First-principles data

Task: estimate the PBEsol + SOC + Landauer transport result for the asymmetric 44.4° grain boundary (1 -11 5)/(-1 -1 1) (Σ21) in fcc Ir (remark: the same calculation in r2SCAN missed its lab check).
Answer: specific resistance 0.646 fΩ m², mean electron reflection probability (incident from the (1 -11 5) grain) 56.6 %, mean electron reflection probability (incident from the (-1 -1 1) grain) 53.2 % and Landauer conductance per area 0.8499 ×10¹⁵ S/m²

Task: estimate the LAK on r²SCAN geometries result for GaAs (F-43m) with Sn on 1.56% of the Ga sites (3.4×10²⁰ cm⁻³) (periodic array of neutral dopants, at the undoped r2SCAN lattice, no spin-orbit coupling) (remark: the same calculation in HSE06 missed its lab check; the sampled k-points may miss some valleys).
Answer: optical effective mass of the electrons 0.194 m_e and unscreened plasma energy 1.56 eV

Q: What does ωB97M-V/SMD//B3LYP-D4 with no outer waters give for the aqueous conversion of [Co(C2H3O2)(H2O)5]²⁺ (octahedral, singlet, ligand bound by 1 carboxyl O) to [Co(C2H4O2)(OH)(H2O)4]²⁺ (octahedral, quintet, ligand bound by 1 carboxyl O, protonated at carboxyl O) (balanced by liquid water; ligand, in any protonation state: acetate) (remark: not checked against measurements)?
A: The standard Gibbs energy change at 25 °C is 38.4 kJ/mol.

Task: estimate the r²SCAN with HSE06 band edges result for interstitial titanium in ferroelectric LiTaO₃ (No. 161) (in the growth that favours it most, with chemical potentials relative to the elements of -1.33 eV for Ti) (remark: a lower state may be missing; the guest may have taken a host atom's site; not checked against measurements).
Answer: formation energy with Fermi level at valence band top (charge +4) -15.25 eV, formation energy with Fermi level at valence band top (charge +3) -11.35 eV, formation energy with Fermi level at valence band top (charge +1) -2.07 eV, formation energy with Fermi level at valence band top (charge 0) 2.92 eV and formation energy with Fermi level in mid gap -4.37 eV